* amorphous indium-zinc oxide (1:1 In:Zn), In atom (bonded to 6 O; 2.92 Å from the defect) at interstitial H (charge -1; as H on metal; nearest metals Zn at 1.6 Å, Zn at 1.6 Å, In at 2.9 Å, In at 2.9 Å and In at 3.2 Å): LAK on r2SCAN geometries (remark: such values missed their lab check, which had only other elements; a learned potential made the glass; usually not the lowest form at this charge; includes a lasting rearrangement of the glass) ¹¹⁵In quadrupolar coupling constant C_Q 142 MHz
* amorphous indium-zinc oxide (2:1 In:Zn), In atom (bonded to 6 O; 3.31 Å from the defect) at an O vacancy (charge 0; the missing O was bonded to 1 In and 3 Zn; nearest metals Zn at 1.9 Å, In at 2.2 Å, Zn at 2.3 Å, Zn at 2.3 Å and In at 3.3 Å): LAK on r2SCAN geometries (remark: such values missed their lab check, which had only other elements; a learned potential made the glass; includes a lasting rearrangement of the glass) ¹¹⁵In quadrupolar coupling constant C_Q 175 MHz
* a-In–Ga–Zn–O with cation ratio In:Ga:Zn = 1:4:1, In atom (bonded to 5 O; 2.82 Å from the defect) at interstitial H (charge -1; as a hydroxyl; nearest metals Ga at 2.4 Å, Zn at 2.5 Å, Ga at 2.8 Å, In at 2.8 Å and Zn at 3.0 Å): LAK on r2SCAN geometries (remark: such values missed their lab check, which had only other elements; a learned potential made the glass; metals trap two of the electrons, and in HSE06 such forms are almost never as stable as charge +1) ¹¹⁵In quadrupolar coupling constant C_Q -140 MHz
* amorphous indium-gallium oxide (2:1 In:Ga), In atom (bonded to 6 O; 3.78 Å from the defect) at interstitial H (charge -1; as H on metal; nearest metals In at 1.8 Å, In at 1.9 Å, In at 2.9 Å, In at 3.0 Å and Ga at 3.7 Å): LAK on r2SCAN geometries (remark: such values missed their lab check, which had only other elements; a learned potential made the glass; usually not the lowest form at this charge) ¹¹⁵In quadrupolar coupling constant C_Q -147 MHz
* a-In–Ga–Zn–O with cation ratio In:Ga:Zn = 10:1:1, In atom (bonded to 6 O; 3.89 Å from the defect) at an O vacancy holding one H (charge +1; as H on metal; the missing O was bonded to 2 In and 1 Ga; nearest metals Ga at 2.0 Å, In at 2.3 Å, In at 2.7 Å, Zn at 3.7 Å and Ga at 3.8 Å): r2SCAN meta-GGA (remark: such values missed their lab check, which had only other elements; a learned potential made the glass) ¹¹⁵In quadrupolar coupling constant C_Q 101 MHz, EFG asymmetry parameter η 0.20
* amorphous In-Ga-Zn oxide (In:Ga:Zn = 3:2:1), In atom (with a share of the trapped electrons; neighbours O at 2.11, 2.17, 2.20 and 2.31 Å; nearest metal Ga at 2.64 Å; 1.86 Å from the defect) at an O vacancy with one H 2.9 Å away (charge -1; as H on metal; the missing O was bonded to 1 In, 1 Ga and 2 Zn; the metals nearest to the vacant site are Ga at 1.7 Å, In at 1.9 Å, Zn at 2.2 Å, Zn at 2.3 Å and In at 3.6 Å): r2SCAN meta-GGA (remark: such values missed their lab check, which had only other elements; a learned potential made the glass; it may ionize in a larger cell; metals trap two of the electrons, and in HSE06 such forms are almost never as stable as charge +1) ¹¹⁵In quadrupolar coupling constant C_Q -203 MHz, EFG asymmetry parameter η 0.74
* amorphous InGaZnO4 (cooled at 3 K/ps), In atom (bonded to 6 O; 3.70 Å from the defect) at an O vacancy with one H 4.4 Å away (charge +1; as H on metal; the missing O was bonded to 2 Ga and 1 Zn; the metals nearest to the vacant site are Ga at 1.8 Å, Ga at 2.0 Å, Zn at 2.7 Å, Zn at 2.9 Å and Zn at 3.2 Å): LAK on r2SCAN geometries (remark: such values missed their lab check, which had only other elements; a learned potential made the glass) ¹¹⁵In quadrupolar coupling constant C_Q 187 MHz
* amorphous indium-gallium oxide (3:1 In:Ga), In atom (with a share of the trapped electrons; neighbours O at 2.14, 2.22, 2.24, 2.24 and 2.26 Å; nearest metal Ga at 3.15 Å; 1.98 Å from the defect) at an O vacancy (charge 0; the missing O was bonded to 3 In and 1 Ga; nearest metals Ga at 1.6 Å, In at 2.0 Å, In at 2.3 Å, In at 2.7 Å and Ga at 3.4 Å): HSE06 on r2SCAN geometries (remark: such values missed their lab check, which had only other elements; a learned potential made the glass; it may ionize in a larger cell; the sign means little, as η is near 1) ¹¹⁵In quadrupolar coupling constant C_Q -99 MHz, EFG asymmetry parameter η 0.97
* a-In–Ga–Zn–O with cation ratio In:Ga:Zn = 4:1:1, In atom (bonded to 5 O; 2.70 Å from the defect) at interstitial H (charge -1; as a hydroxyl; nearest metals In at 2.6 Å, In at 2.7 Å, In at 2.7 Å, In at 2.7 Å and In at 2.7 Å): HSE06 on r2SCAN geometries (remark: such values missed their lab check, which had only other elements; a learned potential made the glass; the structure isn't a minimum in HSE06; it may ionize in a larger cell; metals trap two of the electrons, and in HSE06 such forms are almost never as stable as charge +1) ¹¹⁵In quadrupolar coupling constant C_Q -178 MHz
* a-In–Ga–Zn–O with cation ratio In:Ga:Zn = 2:1:3, In atom (bonded to 6 O; 3.31 Å from the defect) at interstitial H (charge -1; as H on metal; nearest metals Zn at 1.6 Å, In at 1.9 Å, In at 3.1 Å, In at 3.3 Å and Zn at 3.5 Å): HSE06 on r2SCAN geometries (remark: such values missed their lab check, which had only other elements; a learned potential made the glass; usually not the lowest form at this charge) ¹¹⁵In quadrupolar coupling constant C_Q 234 MHz
* glassy In$_{2}$O$_{3}$, In atom (bonded to 5 O at 2.03 to 2.17 Å), defect-free quenched configuration #5: r2SCAN meta-GGA (remark: such values missed their lab check, which had only other elements; a learned potential made the glass) ¹¹⁵In quadrupolar coupling constant C_Q 149 MHz, EFG asymmetry parameter η 0.23
* amorphous indium-zinc oxide (1:3 In:Zn), In atom (bonded to 6 O; 3.89 Å from the defect) at an O vacancy holding one H (charge -1; as H on metal; the missing O was bonded to 1 In and 3 Zn; nearest metals Zn at 1.3 Å, In at 2.0 Å, Zn at 2.1 Å, Zn at 2.3 Å and Zn at 3.1 Å): LAK on r2SCAN geometries (remark: such values missed their lab check, which had only other elements; a learned potential made the glass; it may ionize in a larger cell; metals trap two of the electrons, and in HSE06 such forms are almost never as stable as charge +1) ¹¹⁵In quadrupolar coupling constant C_Q -207 MHz
* amorphous In-Ga-Zn oxide (In:Ga:Zn = 2:3:1), In atom (bonded to 6 O at 2.08 to 2.47 Å), defect-free, quenched sample 8: HSE06 on r2SCAN geometries (remark: such values missed their lab check, which had only other elements; a learned potential made the glass) ¹¹⁵In quadrupolar coupling constant C_Q -267 MHz
* amorphous In-Zn oxide (In:Zn = 5:1), In atom (bonded to 5 O; 2.81 Å from the defect) at interstitial H (charge -1; as H on metal; nearest metals In at 1.8 Å, Zn at 1.9 Å, In at 2.8 Å, Zn at 2.9 Å and In at 2.9 Å): HSE06 on r2SCAN geometries (remark: such values missed their lab check, which had only other elements; a learned potential made the glass; usually not the lowest form at this charge) ¹¹⁵In quadrupolar coupling constant C_Q 110 MHz
* amorphous indium-gallium oxide (1:1 In:Ga), In atom (bonded to 5 O at 2.07 to 2.28 Å), defect-free quenched configuration #7: r2SCAN meta-GGA (remark: such values missed their lab check, which had only other elements; a learned potential made the glass) ¹¹⁵In quadrupolar coupling constant C_Q 159 MHz, EFG asymmetry parameter η 0.81
* amorphous indium-gallium oxide (1:5 In:Ga), In atom (bonded to 5 O; to 4 O without the defect; 3.05 Å from the defect) at an O vacancy (charge +2; the missing O was bonded to 1 In and 2 Ga; nearest metals Ga at 2.4 Å, Ga at 2.6 Å, In at 2.6 Å, In at 3.0 Å and Ga at 3.1 Å): HSE06 on r2SCAN geometries (remark: such values missed their lab check, which had only other elements; a learned potential made the glass; includes a lasting rearrangement of the glass) ¹¹⁵In quadrupolar coupling constant C_Q -322 MHz
* a-In–Ga–Zn–O with cation ratio In:Ga:Zn = 3:1:1, In atom (bonded to 5 O; 3.57 Å from the defect) at interstitial H (charge -1; as H on metal; nearest metals Ga at 1.8 Å, In at 1.9 Å, Zn at 3.0 Å, In at 3.4 Å and In at 3.4 Å): r2SCAN meta-GGA (remark: such values missed their lab check, which had only other elements; a learned potential made the glass; usually not the lowest form at this charge) ¹¹⁵In quadrupolar coupling constant C_Q -218 MHz, EFG asymmetry parameter η 0.45
* amorphous indium-gallium oxide (1:2 In:Ga), In atom (bonded to 6 O; 3.40 Å from the defect) at interstitial H (charge -1; as a hydroxyl; nearest metals Ga at 2.4 Å, In at 2.8 Å, Ga at 2.9 Å, Ga at 3.1 Å and Ga at 3.4 Å): HSE06 on r2SCAN geometries (remark: such values missed their lab check, which had only other elements; a learned potential made the glass; metals trap two of the electrons, and in HSE06 such forms are almost never as stable as charge +1) ¹¹⁵In quadrupolar coupling constant C_Q 336 MHz
* a-In–Ga–Zn–O with cation ratio In:Ga:Zn = 5:1:3, In atom (bonded to 5 O; to 6 O without the defect; 2.17 Å from the defect) at an O vacancy (charge +2; the missing O was bonded to 1 In and 3 Zn; nearest metals Zn at 2.2 Å, In at 2.2 Å, Zn at 2.3 Å, Zn at 2.3 Å and In at 2.8 Å): HSE06 on r2SCAN geometries (remark: such values missed their lab check, which had only other elements; a learned potential made the glass) ¹¹⁵In quadrupolar coupling constant C_Q 165 MHz
* a-In–Ga–Zn–O with cation ratio In:Ga:Zn = 1:1:2, In atom (bonded to 6 O; 3.93 Å from the defect) at an O vacancy (charge 0; the missing O was bonded to 1 Ga and 2 Zn; nearest metals Zn at 1.6 Å, Ga at 1.6 Å, Zn at 2.1 Å, Zn at 3.3 Å and Ga at 3.3 Å): LAK on r2SCAN geometries (remark: such values missed their lab check, which had only other elements; a learned potential made the glass; includes a lasting rearrangement of the glass; the sign means little, as η is near 1) ¹¹⁵In quadrupolar coupling constant C_Q 141 MHz
* a-In–Ga–Zn–O with cation ratio In:Ga:Zn = 5:1:6, In atom (bonded to 5 O; 3.60 Å from the defect) at an O vacancy (charge 0; the missing O was bonded to 3 In; nearest metals In at 1.5 Å, In at 2.2 Å, In at 2.6 Å, In at 3.5 Å and Zn at 3.5 Å): LAK on r2SCAN geometries (remark: such values missed their lab check, which had only other elements; a learned potential made the glass; includes a lasting rearrangement of the glass) ¹¹⁵In quadrupolar coupling constant C_Q -344 MHz